DFT results

With PBE0-D3(BJ)//ωB97X-D3(BJ), we obtain for the gas-phase addition Ta((CH3)3CN)(N(CH3)2)3 + SiH4 → Ta((CH3)3CNH)(N(CH3)2)3(SiH3) (remark: not checked against measurements) an enthalpy change of the reaction at 298 K of 7.6 kJ/mol.
Calculations on a Ga atom (neighbours O at 1.87, 1.90, 1.93 and 2.06 Å; H at 1.75 Å; nearest metal In at 3.17 Å; 1.75 Å from the defect) at an O vacancy holding two H (charge +2; as one H on metal and a hydroxyl; the missing O was bonded to 1 In and 2 Ga; nearest metals Ga at 1.8 Å, Ga at 2.0 Å, In at 2.6 Å, In at 3.3 Å and In at 3.3 Å) in amorphous indium gallium oxide with an atomic In:Ga ratio of 2:1 with HSE06 on r2SCAN geometries (remark: such values missed their lab check; a learned potential made the glass; includes a lasting rearrangement of the glass) yield a ⁷¹Ga C_Q of 24.7 MHz and an EFG asymmetry parameter η of 0.63.
With r2SCAN with semicore states, we obtain for a Zn atom (bonded to 5 O at 1.95 to 2.27 Å) in amorphous gallium zinc oxide with an atomic Ga:Zn ratio of 5:1 (non-defective cell, melt-quench realization 6) (remark: such values missed their lab check; a learned potential made the glass) a ⁶⁷Zn NMR quadrupolar coupling parameter C_Q of 32.1 MHz.
With B2GP-PLYP-D3(BJ)//ωB97X-D3(BJ), we obtain for the gas-phase dissociative electron attachment e⁻ + B(iPr)3 → B(iPr)2⁻ + iPr (remark: not checked against measurements) a thermochemical threshold at 0 K of 3.86 eV.
With PBEsol, we obtain for hexagonal TiSi₂ [No. 180] (C40, [1̄21̄0](0001) shear, all other σ_ij = 0) a shear stress (true) at 21% applied shear strain of 14.1 GPa and a shear stress (true) at 24.5% applied shear strain of 16.2 GPa.
With optB86b-vdW on r2SCAN geometries, we obtain for Sn on the Ta site (Sn_Ta) in tetragonal Ta₄N₅ [No. 87] (chemical potentials bounded by the elemental phases or spontaneous vacancy formation, competing compounds not considered) (remark: not checked against measurements) a dissolution energy of Sn from bulk Sn (Ta-rich) of 5.40 eV and a dissolution energy of Sn from bulk Sn (N-rich) of 2.85 eV.
Calculations on the Al-Ti pair (Al_Hf–Ti_Hf) in ferroelectric orthorhombic HfO₂ (charge 0, spin 1/2, about C1 symmetry, nucleus: Ti with 7 O at 1.84 to 2.70 Å, part of the defect, 2.7 Å from the atom with the most spin) with r2SCAN on HSE06 geometries (remark: transition-metal guests' couplings missed their lab check; a lower, rearranged state exists; the electron may be partly the host's own; in a test radical the isotropic part was over 25% off the all-electron value) yield a ⁴⁷Ti isotropic hyperfine coupling constant of 1.53 MHz and a ⁴⁷Ti anisotropic hyperfine coupling b (A∥ = a + 2b) of -0.06 MHz.
With HSE06 on r2SCAN geometries, we obtain for an O atom (neighbours Ga at 1.88 Å (which has 4 O), Ga at 1.91 Å (4 O), Ga at 2.20 Å (5 O), Ga at 2.20 Å (6 O); 3.96 Å from the defect) at an O vacancy holding one H (charge +1; as H on metal; the missing O was bonded to 3 Ga; nearest metals Ga at 1.8 Å, Ga at 2.1 Å, Ga at 2.4 Å, Ga at 3.2 Å and Ga at 3.5 Å) in non-crystalline Ga₂O₃ (remark: such values missed their lab check; a learned potential made the glass) a NQCC C_Q for ¹⁷O of -4.91 MHz and an EFG asymmetry parameter η of 0.33.
Calculations on In_6 on clean β-Mo₂N(001) (lowest-energy 2D structure, lying flat) with PBEsol yield a d_min(In-In) in the cluster of 3.02 Å, a nearest-neighbor distance to a surface N atom of 2.44 Å, a cluster charge by Bader (QTAIM) partitioning of 0.18 e, a net Hirshfeld spin moment of the cluster of 0.0 μ_B and a cluster/support interaction energy with the isolated cluster kept at its adsorbed geometry (positive for attraction) of 11.37 eV.
With LDA + Landauer transport, we obtain for Co substituting for Al at the Σ9 (221)[1-10] symmetric tilt grain boundary in CsCl-type NiAl (4.06 solute atoms per nm²) (remark: the same calculation in r2SCAN missed its lab check on pure metals' clean boundaries; a lower structure may exist; the functionals differ widely on the added resistance; what a magnetic solute adds depends strongly on the functional; may not be converged) a spin-up RA product of 2.22 fΩ m² and an AR_↓ of 2.15 fΩ m².
Calculations on an ordered monolayer of the thiol C11H24S (R-SH → RS* + ½ H2, R = undecyl) on bare Ni(111) (5.5 molecules per nm², 2 per cell) with optB88-vdW on rev-vdW-DF2 geometries (remark: this kind of calculation missed its lab check; such changes were mostly too negative; noisy by about 0.05 eV) yield a work function difference (coated minus uncoated) of -1.84 eV.
Calculations on Nb_3 supported on β-Si₃N₄ (101̄0) with 4.5 NH₂ per nm² and 4.5 NH per nm² (energetically preferred 3D or upright adsorption geometry) with r2SCAN+rVV10 (remark: may include a change of the surface itself) yield a d_min(Nb-Nb) in the cluster of 2.17 Å, a nearest-neighbor distance to a surface H atom of 2.17 Å, a cluster charge by Bader (QTAIM) partitioning of 0.32 e, a net Hirshfeld spin moment of the cluster of 0.9 μ_B and a cluster/support interaction energy with the isolated cluster kept at its adsorbed geometry (positive for attraction) of 3.17 eV.
With HSE06-D3(BJ)//r2SCAN+rVV10, we obtain for the reaction SiH2Cl2 → SiH2Cl* + Cl* (dissociative adsorption) on bare Si(100) surface, p(2×2) buckled-dimer reconstruction (simulation cell of area 1.18 nm²) (remark: not checked against measurements) an energy of adsorption of the unreacted species (exothermic taken as negative) of -0.59 eV, a reaction energy ΔE_r with respect to the isolated reactants of -2.50 eV and a reaction energy from separated reactants to product at the most stable site found of -2.55 eV.
Calculations on CH₂OH adsorbed on Ru(0001) already carrying 5.9 CH₃ adsorbates per square nanometre (A = 1.02 nm²) with rev-vdW-DF2 yield a shortest C–Ru bond length between adsorbate and surface of 2.13 Å, a shortest O–Ru bond length between adsorbate and surface of 2.23 Å, an intra-adsorbate C–H bond length of 1.10 Å, an intra-adsorbate C–O bond length of 1.49 Å and an intra-adsorbate O–H bond length of 0.98 Å.
Calculations on the etch step *TiBr2 + *Br → TiBr3(g) (the Ti is an adatom, and takes Br from the terrace) on Ti(0001) with 3.4 Br per nm² on its terrace (1.19 nm² cell) with r2SCAN+rVV10 (remark: not checked against measurements; r2SCAN+rVV10's magnetism here may be an artefact) yield a reaction energy excluding product desorption of 0.11 eV.
With r2SCAN, we obtain for an O atom (bonded to 1 In, 1 Ga and 1 Zn; 2.94 Å from the defect) at an O vacancy with one H 3.8 Å away (charge -1; as H on metal; the missing O was bonded to 3 Ga; the metals nearest to the vacant site are Ga at 1.4 Å, In at 2.1 Å, Zn at 2.4 Å, Ga at 3.3 Å and Ga at 3.4 Å) in amorphous indium gallium zinc oxide with an atomic ratio of In:Ga:Zn = 1:3:2 (remark: not checked against measurements; a learned potential made the glass; metals trap two of the electrons, and in HSE06 such forms are almost never as stable as charge +1; without the cell's charged background, about 0.2 eV higher per unit of positive charge; with the core hole its sign may differ) an initial-state contribution to the O 1s binding energy shift from the average over O atoms in the defect-free film of -0.29 eV and an initial-state ΔBE(O 1s) vs. the same atom without the defect of -0.11 eV.
With r2SCAN-D4/SMD//B3LYP-D4, we obtain for the aqueous reaction HCl + Mo(O)2(OH)(NHMo(O)2(OH)) → Mo(O)2(OH)(NH2) + Mo(O)2Cl(OH) (undissociated molecules at 1 mol/L in pure water, no explicit solvent) (remark: checked against only a few measurements) a ΔG of reaction (25 °C) of -83.1 kJ/mol.
Calculations on the S-S pair (S_N–S_N) in wurtzite AlN (charge 0, atom: Al with 2 N at 1.86 to 1.87 Å, 2 S at 2.22 to 2.42 Å and 2 Al at 2.45 to 2.63 Å, 2.2 Å from the defect) with r2SCAN yield a ground-state partial charge on aluminum from Bader analysis of 1.21 e and a defect-induced change in the Bader charge on aluminum of -1.19 e.
With rev-vdW-DF2, we obtain for the surface reaction CH₃CH₂I_ads → CH₂CH₂I_ads + H_ads on Mo(110) with 1.8 × 10¹⁴ cm⁻² of preadsorbed CH₂CHCHCH₂ (A = 1.12 nm²) (remark: the layer has a lower arrangement that the search missed; the saddle is mainly another motion than the bond's breaking; further bonds break past the saddle) a C-H bond length in the transition state (breaking bond) of 1.12 Å, a transition-state imaginary-mode wavenumber with immobile slab atoms, sign dropped of 193 cm^-1, a net atomic Bader charges summed over the adsorbate in the transition state of -0.33 e and a ΔZPE‡ (forward) of -0.04 eV.
Calculations on solid Dy(C17H29)2(BH4) (C17H29 has SMILES CC(C)(C)c1cc(C(C)(C)C)[c-](C(C)(C)C)c1) (molecular solid, C2/c, 2 f.u. per primitive cell) with rev-vdW-DF2 yield a density ρ of 1.324 g/cm³ and a lattice parameter along the unique axis of 16.046 Å.
With rev-vdW-DF2, we obtain for SiI₂ adsorbed on Si-terminated Mo₃Si(110) precovered with 5.9 O per nm² (A = 1.35 nm²) (remark: the layer rearranges into a higher form than its reference, and a lower one may exist; an adsorbed state may be short-lived) a Bader charge on the adsorbate (net) of -0.11 e, a work function change upon adsorption, ΔΦ of -0.16 eV and a highest harmonic vibrational frequency of the adsorbate of 422 cm^-1.
Calculations on an ordered monolayer of the phosphonic acid C11H25O3P (R-PO(OH)2 → RPO3H* + ½ H2, R = undecyl) on pristine Ir(111) with r2SCAN+rVV10 on rev-vdW-DF2 geometries (remark: this kind of calculation missed its lab check) yield a surface density that minimises the energy per adsorbed molecule (3.93, 4.49 and 5.24 compared) of 4.49 molecules/nm².
With rev-vdW-DF2, we obtain for Al(N(CH3)2)2 adsorbed on Al/Rh-terminated RhAl(110) precovered with 11.9 Al per nm² (A = 1.01 nm²) a shortest Al(adsorbate)–Al(surface) bond length of 2.58 Å, a shortest N–Al bond length between adsorbate and surface of 2.08 Å, an intra-adsorbate Al–N bond length of 1.92 Å and an intra-adsorbate C–N bond length of 1.48 Å.
With ωB97M-V//ωB97X-D3(BJ), we obtain for the gas-phase reaction Al(CH3CH(CH3)O)(CH3)2 + SiH3NHSiH3 → Al(N(SiH3)2)(CH3)2 + CH3CH(CH3)OH (second reactant: a molecular model of an imide bridge; surface modeled: silicon nitride) (remark: not checked against measurements) a ΔG_rxn (400 °C, 1 bar) of 39.2 kJ/mol.